Computed values

| Crystal | System | Method | Remark | Result |
|---|---|---|---|---|
| As2Se3 (amorphous) | reaction As-As + HF → As-F + H-As of one molecule with one As-As bond, one 2.51 Å bond taken as representative, with the attacked As bonded to 2 Se and 1 As and the leaving As bonded to 2 Se and 1 As at angles of 94° and 101° to the bond | r²SCAN+rVV10 | a learned potential made the glass; the highest of 3 saddles; a higher saddle may lie on the way | zero-point correction to the transition-state energy (relative to the free gas and the empty glass) -0.01 eV |
| Si(100)-(2×1), with one H on each dimer atom | etch step (*Si)2SiBr2 + Br(g) → (*Si)SiBr3 + *Si• (Br• breaking the Si-Si back bond; once the site has reacted with 1 HBr), 1.18 nm² cell | r²SCAN+rVV10 | a structure isn't fully relaxed; its electronic state is in doubt; without the halogen atom's spin-orbit coupling | zero-point correction to the transition-state energy (relative to the separated reactants) -0.01 eV |
| amorphous La2Si2O7 | reaction Si-O + HF → Si-F + H-O of one molecule with one Si-O bond, at one 1.64 Å bond picked for a low product, with the attacked Si bonded to 4 O, and the leaving O to 1 Si and 2 La at angles of 96° and 108° to the bond | r²SCAN+rVV10 | a learned potential made the glass; other bonds change too; the highest of 2 saddles; rough, as the saddle's unstable mode wasn't resolved; a higher saddle may lie on the way | zero-point correction to the transition-state energy (relative to the free gas and the empty glass) 0.09 eV |
| amorphous Si40O40N18C10H14 cell representing SiOCN with 11 at.% H | reaction Si-N + HBr → Si-Br + H-N of one molecule with one Si-N bond, a 1.74 Å bond chosen as representative, with 3 O and 1 N on the attacked Si and 1 H and 2 Si on the leaving N, whose other bonds make 107° and 139° with it | r²SCAN+rVV10 | the glass is a bond-switching model; the attacked bond doesn't fully break | zero-point correction to the transition-state energy (relative to the free gas and the empty glass) 0.01 eV; zero-point correction to the reaction energy (from the free gas and the empty glass) 0.18 eV |
| bare Ir(111) | reaction Ru(EtCp)2 → Ru(EtCp)* + EtCp* (dissociative adsorption), 1.02 nm² cell | r²SCAN+rVV10 | crowded by its periodic images | zero-point correction to the transition-state energy (relative to the separated reactants) -0.15 eV |
| bare Pt(111) | reaction Pt(MeCp)Me3 → C9H15Pt* + H* (dissociative adsorption), 1.07 nm² cell | r²SCAN+rVV10 | its electronic state is in doubt | zero-point correction to the transition-state energy (relative to the separated reactants) -0.16 eV; zero-point correction to the reaction energy (from the separated reactants to the product) -0.17 eV |
| amorphous GeO2 | reaction Ge-O + HCl → Ge-Cl + H-O of one molecule with one Ge-O bond, at one 1.74 Å bond picked as typical, with the attacked Ge bonded to 4 O, and the leaving O to 2 Ge at an angle of 126° to the bond | r²SCAN+rVV10 | a learned potential made the glass; the highest of 2 saddles; rough, as the saddle's unstable mode wasn't resolved; the attacked bond doesn't fully break | zero-point correction to the transition-state energy (relative to the free gas and the empty glass) 0.12 eV |
| amorphous organosilicate dielectric (SiCOH) averaging 0.33 methyl groups per silicon atom (simulated as Si30C10O55H30) | reaction Si-O + CH3OH → Si-OCH3 + H-O of one molecule with one Si-O bond, representative scissile bond of 1.62 Å, attacked Si center 4-fold coordinated by O, departing O 2-fold by Si with a bond angle of 136° | r²SCAN+rVV10 | the glass is a bond-switching model; the highest of 2 saddles | zero-point correction to the transition-state energy (relative to the free gas and the empty glass) -0.03 eV |
| ZnSnO3 (amorphous) | reaction Sn-O + H2 → Sn-H + H-O of one molecule with one Sn-O bond, at one 1.96 Å bond selected for low product energy, attacked Sn coordinated by 5 O, leaving O by 1 Sn and 2 Zn, its other bonds at 110° and 112° to the breaking bond | r²SCAN+rVV10 | a learned potential made the glass; other bonds change too; reducing the cations instead may be far more favourable; the attacked bond doesn't fully break | zero-point correction to the transition-state energy (relative to the free gas and the empty glass) 0.16 eV; zero-point correction to the reaction energy (from the free gas and the empty glass) 0.24 eV |
| silicon-rich amorphous SiN:H containing 13 at.% hydrogen (modeled as Si52N56H16) | reaction Si-H + HCl → Si-Cl + H2 of one molecule with one Si-H bond, for one typical 1.48 Å Si–H bond, with the attacked Si bonded to 1 H, 2 N and 1 Si, and the leaving H to 1 Si | r²SCAN+rVV10 | the glass is a bond-switching model; the highest of 2 saddles; a higher saddle may lie on the way | zero-point correction to the transition-state energy (relative to the free gas and the empty glass) 0.00 eV |
| OSG (SiCOH) with one methyl group per Si atom (modeled as Si22C22O33H66) | reaction Si-O + CH3OH → Si-OCH3 + H-O of one molecule with one Si-O bond, a single 1.63 Å bond, picked for its low TS energy, between the attacked Si (bound to 3 O, 1 C) and the leaving O (bound to 2 Si, bond angle 132°) | r²SCAN+rVV10 | the glass is a bond-switching model; the highest of 2 saddles | zero-point correction to the transition-state energy (relative to the free gas and the empty glass) -0.02 eV |
| amorphous C96H54 (a-C:H, [H] = 36 at.%) | reaction C=C + HBr → C(Br)-CH of one molecule with one C=C bond, at one 1.34 Å bond picked as typical, with the attacked C bonded to 1 H and 2 C, and the double bond's other C to 3 C at angles of 114° and 123° to the bond | r²SCAN+rVV10 | the glass is a bond-switching model; the highest of 2 saddles | zero-point correction to the transition-state energy (relative to the free gas and the empty glass) 0.17 eV |